Calculated properties

According to PET-OMat-S (machine-learned potential), Ba4AlFeNb2O12 [Amm2] (remark: doubtful) has a volume of 13.7 A^3/atom. According to PBE, BiSb3PO4Cl [Cm] has a hole effective mass mh* harmonically averaged over directions of 0.788 m_0.